Calculated properties

compound & symmetry & system & theory & result \\
\hline
rhombohedral Rh$_{4}$SiP & R$\bar{3}$m, rhombohedral & As dopant on a P site ($\mathrm{As_{P}}$), site fraction 1/4 & MACE-MPA-0 (machine-learned potential) & substitution energy E$_{sub}$ 1.04 eV \\
cubic Lu$_{4}$Ru$_{7}$Ge$_{6}$ & Im$\bar{3}$m, cubic & neutral missing Lu atom ($\mathrm{V_{Lu}}$), calculated in a cell of 34 atoms & r2SCAN & average outward displacement of the defect's nearest neighbors -0.120 Å; maximum host-atom displacement 0.161 Å \\
tetragonal ScNbPd$_{6}$ & P4/mmm, tetragonal & neutral Nb antisite on the Sc site ($\mathrm{Nb_{Sc}}$), calculated in a cell of 32 atoms & rMS-RPBEl & DOS within ~0.4 eV of E$_{F}$ 0.721 states/eV per atom \\
rhombohedral Cs$_{4}$ZnAs$_{2}$ & R$\bar{3}$m, rhombohedral & (11$\bar{2}$0) slab, 12.3 Å slab & PBEsol & surface formation energy 0.22 J m⁻² \\